α-cristobalite SiO2(101) with 4.9 Q³ silanols per nm², reaction O-[C3H9Si]* + Ru(EtCp)2 → O-Ru(EtCp)* + [C3H9Si]EtCp (Ru(EtCp)2 = bis(ethylcyclopentadienyl)ruthenium) at a full inhibitor layer of (dimethylamino)trimethylsilane (bound by SiMe3(NMe2) + H* → SiC3H9* + C2H7N; 2.5 per nm²), less one molecule per cell,, surface cell area 1.63 nm², p = 10 Pa / transition-state theory on ωB97M-V//r2SCAN+rVV10 (remark: not checked against measurements; a higher saddle may lie on the way; from a constrained structure, not a true saddle; the separated products may be too high; with estimated vibrations) / log10 of the net rate per site in s⁻¹, ignoring competing reactions (150 °C) -39.6 / log10 of the net rate per site in s⁻¹, ignoring competing reactions (250 °C) -32.7 / log10 of the net rate per site in s⁻¹, ignoring competing reactions (350 °C) -27.9
pristine W(110), reaction MoO2Cl2 → MoOCl2* + O* at a full inhibitor layer of butylphosphonic acid (bound by BuPO3H2 → PC4H10O3* + ½ H2; 5.4 per nm²), surface cell area 1.48 nm², p = 10 Pa / transition-state theory on optB88-vdW//r2SCAN+rVV10 (remark: not checked against measurements; a higher saddle may lie on the way; from a constrained structure, not a true saddle; other bonds change too; the adsorbed precursor is ionized, so this holds only at about one per cell; the inhibitors move aside, over an unknown barrier; the product can fall back, so it assumes a further step that takes 1 s; the top may be a constrained point on the way into the layer; with estimated vibrations) / log10 of the net rate per site in s⁻¹, ignoring competing reactions (250 °C) -11.4 / log10 of the net rate per site in s⁻¹, ignoring competing reactions (400 °C) -10.2 / log10 of the net rate per site in s⁻¹, ignoring competing reactions (550 °C) -10.9
amorphous Al2O3 with 7.2×10¹⁴ OH/cm², reaction MoCl5 → MoCl4* + Cl* at a full inhibitor layer of (dimethylamino)dimethyl(octyl)silane (bound by SiMe2(nOct)(NMe2) + H* → SiC10H23* + C2H7N; 2.7 per nm²), less one molecule per cell,, surface cell area 1.11 nm², p = 10 Pa / transition-state theory on r2SCAN+rVV10 (remark: not checked against measurements; energies may be too low, as the slab itself rearranged; from a constrained structure, not a true saddle; in the adsorbed product the ligand only bridges to the surface; one patch of a glass that a learned potential made; the product can fall back, so it assumes a further step that takes 1 s; the slab has a lower form; the top may be a constrained point on the way into the layer; with estimated vibrations) / log10 of the net rate per site in s⁻¹, ignoring competing reactions (250 °C) -5.5 / log10 of the net rate per site in s⁻¹, ignoring competing reactions (400 °C) -7.4 / log10 of the net rate per site in s⁻¹, ignoring competing reactions (550 °C) -8.5
clean TiN(100), reaction Ru(tmm)(CO)3 → Ru(tmm)(CO)2* + CO* (Ru(tmm)(CO)3 = tricarbonyl(trimethylenemethane)ruthenium) at a full inhibitor layer of acetic acid (bound by AcOH → C2H3O2* + ½ H2; 5.6 per nm²), less one molecule per cell,, surface cell area 1.78 nm², p = 10 Pa / transition-state theory on r2SCAN+rVV10 (remark: not checked against measurements; no saddle was found; the product can fall back, so it assumes a further step that takes 1 s; the products lie above the transition state; with estimated vibrations) / log10 of the net rate per site in s⁻¹, ignoring competing reactions (150 °C) -12.4 / log10 of the net rate per site in s⁻¹, ignoring competing reactions (250 °C) -12.6 / log10 of the net rate per site in s⁻¹, ignoring competing reactions (350 °C) -12.7
pristine Ru(0001), reaction Ru(chd)(CO)3 → C9H7O3Ru* + H* (by C-H scission; Ru(chd)(CO)3 = tricarbonyl(1,3-cyclohexadiene)ruthenium) at a full inhibitor layer of butanethiol (bound by BuSH → C4H9S* + ½ H2; 5.7 per nm²), less one molecule per cell,, surface cell area 1.57 nm², p = 10 Pa / transition-state theory on optB88-vdW//r2SCAN+rVV10 (remark: not checked against measurements; a product has no bond to the surface, and might desorb; an unconfirmed saddle; assumes that the H is carried off; with estimated vibrations) / log10 of the net rate per site in s⁻¹, ignoring competing reactions (150 °C) -11.3 / log10 of the net rate per site in s⁻¹, ignoring competing reactions (250 °C) -9.9 / log10 of the net rate per site in s⁻¹, ignoring competing reactions (350 °C) -9.0
a-Si3N4 with 4.3 NH2/nm² and 4.3 NH/nm², reaction Mo(C6H6)2 → Mo(C6H6)* + C6H6, surface cell area 1.16 nm², p = 10 Pa / transition-state theory on rev-vdW-DF2//r2SCAN+rVV10 (remark: this method missed its lab check on sticking probabilities; a lower path may exist; a structure isn't fully relaxed; its edge-sharing tetrahedra may be unusually reactive; one patch of a glass that a learned potential made; the saddle may be that of another motion; the slab has a lower form) / log10 of the net rate per site in s⁻¹, ignoring competing reactions (150 °C) -17.4 / log10 of the net rate per site in s⁻¹, ignoring competing reactions (250 °C) -14.1 / log10 of the net rate per site in s⁻¹, ignoring competing reactions (350 °C) -11.9 / log10 of the net rate per site in s⁻¹, ignoring competing reactions (450 °C) -10.3
pristine Mo(110), reaction Et2S2 → C2H5S* + C2H5S* (Et2S2 = diethyl disulfide), surface cell area 1.12 nm², p = 10 Pa / transition-state theory on r2SCAN+rVV10 (remark: this method missed its lab check on sticking probabilities; an upper limit; no saddle was found) / log10 of the net rate per site in s⁻¹, ignoring competing reactions (150 °C) 4.4 / log10 of the net rate per site in s⁻¹, ignoring competing reactions (250 °C) 4.3 / log10 of the net rate per site in s⁻¹, ignoring competing reactions (350 °C) 4.3 / log10 of the net rate per site in s⁻¹, ignoring competing reactions (450 °C) 4.2
pristine Cu(111), reaction HfCl4 → HfCl3* + Cl* at a full inhibitor layer of trichloro(propyl)silane (bound by Si(nPr)Cl3 → SiC3H7Cl2* + Cl*; 2.0 per nm²), less one molecule per cell,, surface cell area 1.48 nm², p = 10 Pa / transition-state theory on rev-vdW-DF2//r2SCAN+rVV10 (remark: not checked against measurements; the product can fall back, so it assumes a further step that takes 1 s; with estimated vibrations) / log10 of the net rate per site in s⁻¹, ignoring competing reactions (150 °C) -2.5 / log10 of the net rate per site in s⁻¹, ignoring competing reactions (250 °C) -4.2 / log10 of the net rate per site in s⁻¹, ignoring competing reactions (350 °C) -5.4
m-ZrO2(-111) hydroxylated with 4.5 bridging OH nm⁻², reaction C3H9Si* + H2 → C3H10Si + H* at a full inhibitor layer of (dimethylamino)trimethylsilane (bound by SiMe3(NMe2) + H* → SiC3H9* + C2H7N; 3.0 per nm²), surface cell area 1.33 nm², p = 10 Pa / transition-state theory on rev-vdW-DF2//r2SCAN+rVV10 (remark: r2SCAN+rVV10 missed its lab check on layers' densities and losses; with estimated vibrations) / log10 of the net rate per site in s⁻¹, ignoring competing reactions (150 °C) -22.1 / log10 of the net rate per site in s⁻¹, ignoring competing reactions (250 °C) -17.4 / log10 of the net rate per site in s⁻¹, ignoring competing reactions (350 °C) -14.1 / log10 of the net rate per site in s⁻¹, ignoring competing reactions (450 °C) -11.8
aminated monoclinic HfO2(001), with 3.8 bridging NH2 and 3.8 bridging OH per nm², reaction NH2* + BuSH → SBu* + NH3 (BuSH = butanethiol), 1.06 nm² cell, gas at 10 Pa / transition-state theory on ωB97M-V//r2SCAN+rVV10 (remark: r2SCAN+rVV10 missed its lab check on sticking probabilities; the slab has a lower form) / log10 of the net rate per site in s⁻¹, ignoring competing reactions (150 °C) 1.2 / log10 of the net rate per site in s⁻¹, ignoring competing reactions (250 °C) 0.8 / log10 of the net rate per site in s⁻¹, ignoring competing reactions (350 °C) 0.5 / log10 of the net rate per site in s⁻¹, ignoring competing reactions (450 °C) 0.3
AlN(0001) with 75% of the surface Al atoms bearing NH2 and 25% bearing NH3, reaction N-H* + Ru(EtCp)(NC4H4) → N-Ru(NC4H4)* + EtCpH (Ru(EtCp)(NC4H4) = (ethylcyclopentadienyl)(pyrrolyl)ruthenium), surface cell area 1.00 nm², p = 10 Pa / transition-state theory on rev-vdW-DF2//r2SCAN+rVV10 (remark: this method missed its lab check on sticking probabilities; a higher saddle may lie on the way; a lower path may exist; a structure isn't fully relaxed; crowded by its periodic images; the polar slab has an unscreened field; with estimated vibrations) / log10 of the net rate per site in s⁻¹, ignoring competing reactions (150 °C) -22.5 / log10 of the net rate per site in s⁻¹, ignoring competing reactions (250 °C) -18.2 / log10 of the net rate per site in s⁻¹, ignoring competing reactions (350 °C) -15.3 / log10 of the net rate per site in s⁻¹, ignoring competing reactions (450 °C) -13.4
pristine Co(0001), reaction Ru(tmm)(CO)3 → Ru(tmm)(CO)2* + CO* (Ru(tmm)(CO)3 = tricarbonyl(trimethylenemethane)ruthenium) at a full inhibitor layer of acetic acid (bound by AcOH → C2H3O2* + ½ H2; 6.8 per nm²), surface cell area 1.47 nm², p = 10 Pa / transition-state theory on r2SCAN+rVV10 (remark: not checked against measurements; a structure isn't fully relaxed; a surface atom is drawn up, over an unknown barrier; from a constrained structure, not a true saddle; the final products' energy is unknown; the inhibitors move aside, over an unknown barrier; with estimated vibrations) / log10 of the net rate per site in s⁻¹, ignoring competing reactions (150 °C) -35.3 / log10 of the net rate per site in s⁻¹, ignoring competing reactions (250 °C) -28.8 / log10 of the net rate per site in s⁻¹, ignoring competing reactions (350 °C) -24.3
2×1-reconstructed Si(100) with both atoms of each dimer terminated by one H apiece, reaction [C4H9O3P]H* + Hf(NMe2)4 → [C4H9O3P]Hf(NMe2)3* + HNMe2 (Hf(NMe2)4 = tetrakis(dimethylamido)hafnium) at a full inhibitor layer of butylphosphonic acid (bound by BuPO3H2 + H* → PC4H10O3* + H2; 5.1 per nm²), less one molecule per cell,, surface cell area 1.18 nm², p = 10 Pa / transition-state theory on r2SCAN+rVV10 (remark: not checked against measurements; with estimated vibrations) / log10 of the net rate per site in s⁻¹, ignoring competing reactions (150 °C) -13.2 / log10 of the net rate per site in s⁻¹, ignoring competing reactions (250 °C) -11.9 / log10 of the net rate per site in s⁻¹, ignoring competing reactions (350 °C) -10.9